1. PdCo2Si3 (space group P4mm, No. 99): SevenNet-l3i5 (machine-learned potential) (remark: doubtful: it relaxed to a cell whose proportions differ from the given one's by over 8%) V/N 12.1 Å3/atom